First-principles data

H2 adsorbed on a full inhibitor layer of pivalic acid (bound by tBuCOOH + OH* → C5H9O2* + H2O; 2.8 per nm²) on amorphous SiO2 with 4.1 OH per nm² (1.45 nm² cell) was studied in transition-state theory on rev-vdW-DF2//r²SCAN+rVV10 (remark: r2SCAN+rVV10 missed its lab check on layers' densities and losses; one patch of a glass that a learned potential made; the slab has a lower form), where its Arrhenius Ea for molecular desorption at 250 °C equals 0.04 eV, its log10 of the rate constant for non-dissociative desorption in s⁻¹ at 150 °C equals 12.2, its log10 of the rate constant for non-dissociative desorption in s⁻¹ at 250 °C equals 12.3, its log10 of the rate constant for non-dissociative desorption in s⁻¹ at 350 °C equals 12.3 and its log10 of the rate constant for non-dissociative desorption in s⁻¹ at 450 °C equals 12.4.